Calculated properties

MgPt₂Ti₂ (space group P4/mbm, no. 127) was studied in MACE-MPA-0 (machine-learned potential), where its formation energy per atom equals -0.8 eV atom⁻¹.
Within GGA-PBEsol, a (100) film of BeTl2SiTe4 (about 8 Å thick (on the ordered crystal's own axes), with Se for the outermost Te) is found to have an avg. NN distance rNN of 2.583 Å, a thickness between the outermost atoms of 6.389 Å and a minimum distance d_min from a substitution site to any atom in the rest of the slab of 2.252 Å.
Within r²SCAN, a (001)-oriented slab of OTi₃Zn₂ (≈8-Å-thick layer with the outermost Ti substituted by Hf, indices in the ordered crystal's lattice basis) is found to have a net magnetization of 0.2 μ_B/atom.
Within PBEsol+D3(BJ), the HgO₂Zn(1 1 0) surface (space group I-42d, no. 122) (7.0 Å slab) is found to have an electron affinity χ of 4.8 eV.
Ag₂Cu₄Ni (space group R3m, no. 160) was studied in EAM (force field), where its bulk modulus B0 equals 117 GPa.
As₈Ga₆In₃Te (space group Cm, no. 8) (middle pair) was studied in r²SCAN+rVV10 (remark: doubtful), where its energy of the pair relative to the two isolated defects equals 0.191 eV.
Sn_{Ga} in AlGaHf (space group P4/nmm, no. 129) (on 1 of 8 sublattice sites) was studied in BEEF-vdW, where its average DOS within approximately ±0.4 eV of the Fermi level equals 0.432 states/eV per atom.
Within HSE, Al₃RuTa₂ (space group P6₃/mmc, no. 194) is found to have an average DOS within approximately ±0.4 eV of the Fermi level of 0.507 states/eV per atom.
the Cd₂S₃Zn(10-10) surface (space group P6₃mc, no. 186) (10.4 Å slab) was studied in GGA-PBEsol, where its surface energy per unit area equals 0.4 J m⁻².
Within GGA-PBEsol, MoNb₂W (space group F-43m, no. 216) is found to have a bulk modulus B0 of 243 GPa.
Within SOGGA, Pd_{Li} in AgBa₂LiP₂ (space group P-6m2, no. 187) (on 1 of 4 sublattice sites) (remark: doubtful) is found to have a net spin magnetisation per cell of 0.315 μ_B and a largest on-site spin moment of 0.082 μ_B.
CoCu₃Ni₆Ru₅ (space group P31m, no. 157) was studied in PBEsol+DMFT, where its largest long-lived d-shell local moment in the paramagnetic state equals 0.407 μ_B, its largest unscreened (instantaneous) d-shell local moment equals 1.558 μ_B and its mass enhancement m*/m equals 1.592.